Q: What does MACE-MPA-0 (machine-learned potential) give for TaCo2Ni in P4/mmm?
A: The c44 is 159.8 GPa, the Hill-averaged Poisson ratio is 0.278, the longitudinal wave speed cL in a polycrystal is 5.953 km s⁻¹, the polycrystalline transverse sound velocity is 3.301 km s⁻¹ and the elastic Debye temperature θD is 475.0 K.

Q: What does DFT-PBEsol give for ordered GaP0.125As0.75Sb0.125 in R3m?
A: The c44 is 36.68 GPa, the Hill-averaged Poisson ratio is 0.249, the calculated Vickers hardness (empirical relation) is 6.132 GPa, the longitudinal wave speed cL in a polycrystal is 4.822 km s⁻¹, the polycrystalline transverse sound velocity is 2.788 km s⁻¹ and the elastic Debye temperature θD is 323.8 K.

Q: What does PET-OMat-S (machine-learned potential) give for In5ScN6 in P31m?
A: The c44 is 51.81 GPa, the Hill-averaged Poisson ratio is 0.306, the longitudinal wave speed cL in a polycrystal is 5.610 km s⁻¹, the polycrystalline transverse sound velocity is 2.965 km s⁻¹ and the elastic Debye temperature θD is 392.8 K.

Q: What does PET-MAD-S 1.6 (machine-learned potential) give for ordered HfSiTe0.5Se0.5 in P4mm?
A: The c44 is 43.04 GPa, the Hill-averaged Poisson ratio is 0.159, the longitudinal wave speed cL in a polycrystal is 3.782 km s⁻¹, the polycrystalline transverse sound velocity is 2.409 km s⁻¹ and the elastic Debye temperature θD is 287.2 K.